Computed values

PBE gives CoPd4Al2 [Pnma] a lattice parameter a of 5.345 Å, a cell length b of 4.062 Å and a c-axis length of 18.38 Å.
PBEsol predicts that Mn₆SnGeC₂ [#123] has a lattice parameter a of 3.793 Å, a c-axis length of 7.588 Å, a mass per unit volume of 8.289 g/cm^3, a mean nearest-neighbour distance of 2.048 Å, a d_min(Mn–first shell) of 1.895 Å and a largest Mn–ligand distance in the first coordination shell of 1.899 Å.